Calculated properties

Within DFT-PBEsol, a 3-atom Ru cluster on W(110), with half a layer of O in threefold hollows (2×1) (lowest form found, including any reaction with the surface) (remark: the same calculation in r2SCAN+rVV10 missed its lab check; may include a change of the surface itself; it reacts with the surface, and a lower structure may well be missing) is found to have a binding energy per atom relative to isolated adatoms (positive = bound) of 0.25 eV. Within r²SCAN+rVV10, 5-atom Zn cluster on the Ir(111) surface (lowest-energy structure found, unreacted with the surface) (remark: this method missed its lab check) is found to have a binding energy per atom relative to isolated adatoms (positive = bound) of 0.17 eV, an energy per metal atom referenced to the bulk phase of the metal of -0.55 eV, a cluster binding energy per atom with respect to atoms in vacuum (> 0 if bound) of 2.24 eV and an E_3 + E_2 − E_N (adsorbed clusters, N the total number of atoms) of 0.41 eV. a 6-atom Fe cluster on Ag(111) (lowest form found, unreacted with the surface) was studied in RPBE (remark: the same calculation in r2SCAN+rVV10 missed its lab check), where its binding energy per atom relative to isolated adatoms (positive = bound) equals 1.10 eV, its adatom detachment energy (one atom, final state an isolated adatom) equals 1.20 eV, its energy per metal atom referenced to the bulk phase of the metal equals 1.37 eV, its cluster binding energy per atom with respect to atoms in vacuum (> 0 if bound) equals 2.90 eV, its E_4 + E_2 − E_N (adsorbed clusters, N the total number of atoms) equals 2.06 eV and its E_3 + E_3 − E_N (adsorbed clusters, N the total number of atoms) equals 1.93 eV. a 5-atom Mg cluster on bare rutile TiO2(110) (lowest form found, unreacted with the surface) was studied in rev-vdW-DF2 (remark: the same calculation in r2SCAN+rVV10 missed its lab check; a larger cell may hold a lower, longer shape; depends on the slab's thickness), where its binding energy per atom relative to isolated adatoms (positive = bound) equals -0.30 eV, its adatom detachment energy (one atom, final state an isolated adatom) equals -0.67 eV, its energy per metal atom referenced to the bulk phase of the metal equals -0.50 eV, its cluster binding energy per atom with respect to atoms in vacuum (> 0 if bound) equals 1.87 eV and its E_3 + E_2 − E_N (adsorbed clusters, N the total number of atoms) equals -1.23 eV. bismuth cluster (n = 2) on a bare GaN(101̄0) substrate (lowest-energy structure found, unreacted with the surface) was studied in HSE06+D3(BJ)//r²SCAN+rVV10 (remark: the same calculation in r2SCAN+rVV10 missed its lab check), where its binding energy per atom relative to isolated adatoms (positive = bound) equals 0.72 eV, its adatom detachment energy (one atom, final state an isolated adatom) equals 1.44 eV and its cluster binding energy per atom with respect to atoms in vacuum (> 0 if bound) equals 3.02 eV. a 4-atom Bi cluster on bare TiC(100) (lowest form found, unreacted with the surface) was studied in r²SCAN+rVV10 (remark: this method missed its lab check), where its binding energy per atom relative to isolated adatoms (positive = bound) equals 0.57 eV, its adatom detachment energy (one atom, final state an isolated adatom) equals 0.67 eV, its cluster binding energy per atom with respect to atoms in vacuum (> 0 if bound) equals 2.84 eV and its E_2 + E_2 − E_N (adsorbed clusters, N the total number of atoms) equals 0.11 eV. In_2 adsorbed on pristine β-Si₃N₄(0001) (lowest-energy structure found, unreacted with the surface) was studied in rev-vdW-DF2 (remark: the same calculation in r2SCAN+rVV10 missed its lab check; the surface is metastable, as it has a lower form), where its binding energy per atom relative to isolated adatoms (positive = bound) equals 0.28 eV, its adatom detachment energy (one atom, final state an isolated adatom) equals 0.55 eV and its cluster binding energy per atom with respect to atoms in vacuum (> 0 if bound) equals 3.17 eV. Within rev-vdW-DF2, Nb_3 cluster on the bare buckled-dimer Ge(100) surface in its p(2×2) cell (lowest-energy structure found, unreacted with the surface) (remark: the same calculation in r2SCAN+rVV10 missed its lab check; may include a change of the surface itself; an atom lies within the surface; the flat form isn't level) is found to have a binding energy per atom relative to isolated adatoms (positive = bound) of 0.27 eV and an energy per metal atom referenced to the bulk phase of the metal of 0.95 eV. Within DFT-PBEsol, a 4-atom Re cluster on the bare m-HfO₂(1̄11) surface (lowest-energy structure found, unreacted with the surface) (remark: the same calculation in r2SCAN+rVV10 missed its lab check; rests on an intact structure that is metastable against reacting with the surface) is found to have a binding energy per atom relative to isolated adatoms (positive = bound) of 2.84 eV, an adatom detachment energy (one atom, final state an isolated adatom) of 4.16 eV, an energy per metal atom referenced to the bulk phase of the metal of 3.23 eV, a cluster binding energy per atom with respect to atoms in vacuum (> 0 if bound) of 5.56 eV and an E_2 + E_2 − E_N (adsorbed clusters, N the total number of atoms) of 4.99 eV. In_4 cluster on the bare buckled-dimer Si(100) surface in its p(2×2) cell (lowest-energy structure found, unreacted with the surface) was studied in r²SCAN+rVV10 (remark: this method missed its lab check; the flat form isn't level), where its binding energy per atom relative to isolated adatoms (positive = bound) equals 0.27 eV, its adatom detachment energy (one atom, final state an isolated adatom) equals 0.06 eV, its cluster binding energy per atom with respect to atoms in vacuum (> 0 if bound) equals 3.03 eV and its E_2 + E_2 − E_N (adsorbed clusters, N the total number of atoms) equals -0.61 eV. a 1T-SnS₂-monolayer-supported Sb5 cluster (lowest-energy structure found, unreacted with the surface) was studied in rev-vdW-DF2 (remark: the same calculation in r2SCAN+rVV10 missed its lab check), where its binding energy per atom relative to isolated adatoms (positive = bound) equals 1.06 eV, its adatom detachment energy (one atom, final state an isolated adatom) equals 1.09 eV, its cluster binding energy per atom with respect to atoms in vacuum (> 0 if bound) equals 2.56 eV and its E_3 + E_2 − E_N (adsorbed clusters, N the total number of atoms) equals 1.74 eV. Within DFT-PBEsol, the Ta_n cluster (n = 5) on silylated α-cristobalite SiO₂(101) (OSiMe3 coverage 2.4 nm⁻², OH coverage 2.4 nm⁻²) (lowest-energy structure found, unreacted with the surface) (remark: the same calculation in r2SCAN+rVV10 missed its lab check; an atom lies within the surface; may include a change of the surface itself; rests on an intact structure that is metastable against reacting with the surface) is found to have a binding energy per atom relative to isolated adatoms (positive = bound) of 4.76 eV and an adatom detachment energy (one atom, final state an isolated adatom) of 6.46 eV. Within rev-vdW-DF2, a 3-atom rhenium nucleus on the surface of monolayer MoTe₂ (lowest-energy structure found, unreacted with the surface) (remark: the same calculation in r2SCAN+rVV10 missed its lab check; an atom lies within the surface; includes the cost of raising sunken adatoms to the surface; rests on an intact structure that is metastable against reacting with the surface; a cluster changed between flat and heaped in this method; the flat form isn't level) is found to have a binding energy per atom relative to isolated adatoms (positive = bound) of -0.88 eV and an adatom detachment energy (one atom, final state an isolated adatom) of 0.52 eV. Within rev-vdW-DF2, a 2-atom niobium nucleus on the surface of monolayer WSe₂ (lowest-energy structure found, unreacted with the surface) (remark: the same calculation in r2SCAN+rVV10 missed its lab check; the intact adatom is only metastable) is found to have a binding energy per atom relative to isolated adatoms (positive = bound) of 1.37 eV and an adatom detachment energy (one atom, final state an isolated adatom) of 2.75 eV. Within RPBE, a 3-atom Bi cluster on bare ZrN(100) (lowest form found, unreacted with the surface) (remark: the same calculation in r2SCAN+rVV10 missed its lab check) is found to have a binding energy per atom relative to isolated adatoms (positive = bound) of 0.16 eV, an adatom detachment energy (one atom, final state an isolated adatom) of 0.50 eV and a cluster binding energy per atom with respect to atoms in vacuum (> 0 if bound) of 2.34 eV. Nb4 adsorbed on clean wurtzite ZnO(101̄0) (lowest-energy structure found, unreacted with the surface) was studied in DFT-PBEsol (remark: the same calculation in r2SCAN+rVV10 missed its lab check; rests on an intact structure that is metastable against reacting with the surface; the flat form isn't level), where its binding energy per atom relative to isolated adatoms (positive = bound) equals 1.70 eV, its adatom detachment energy (one atom, final state an isolated adatom) equals 1.39 eV and its energy per metal atom referenced to the bulk phase of the metal equals 2.08 eV.